Computed values

crystal & space group & method & remark & enthalpy of mixing ΔH_mix from the P3 end members GeSi3O8 and GeSn3O8 [meV per atom] \\
\hline
GeSn2SiO8 & P3 & LAK & doubtful: it includes the strain energy of another functional's geometry & -1.482 \\